Within r2SCAN, Ti5VGa6 [Immm] is found to have an average Bader charge of Ti of 0.98 e, an average Bader charge of V of 0.53 e and an average Bader charge of Ga of -0.90 e.

Br₂ClU [Cmcm] was studied in r²SCAN+rVV10, where its minimum uranium–chlorine bond distance d_min equals 2.77 Å and its minimum uranium–bromine bond distance d_min equals 3.04 Å.